* orthorhombic Pd4NaAs3 [#44]: r2SCAN 450 nm reflectance 52 %, 550 nm reflectance 57 %, 633 nm reflectance 55 %, 650 nm reflectance 54 %
* orthorhombic GaCoMg [#74]: r2SCAN 450 nm reflectance 50 %, 550 nm reflectance 54 %, 633 nm reflectance 59 %, 650 nm reflectance 60 %
* La2Pd3AgSn4 [P-4m2]: r2SCAN 450 nm reflectance 36 %, 550 nm reflectance 51 %, 633 nm reflectance 54 %, 650 nm reflectance 54 %
* tetragonal In5Cu [#123]: r2SCAN 450 nm reflectance 89 %, 550 nm reflectance 89 %, 633 nm reflectance 88 %, 650 nm reflectance 87 %
* orthorhombic ZnCuLa [#62]: r2SCAN 450 nm reflectance 54 %, 550 nm reflectance 62 %, 633 nm reflectance 63 %, 650 nm reflectance 64 %
* rock salt ytterbium monoxide: r2SCAN 450 nm reflectance 26 %, 550 nm reflectance 30 %, 633 nm reflectance 35 %, 650 nm reflectance 36 %
* YSc4Cu5 [P4/mmm]: r2SCAN 450 nm reflectance 30 %, 550 nm reflectance 41 %, 633 nm reflectance 46 %, 650 nm reflectance 47 %
* monoclinic InPd2Mg8 [#12]: r2SCAN 450 nm reflectance 75 %, 550 nm reflectance 77 %, 633 nm reflectance 77 %, 650 nm reflectance 77 %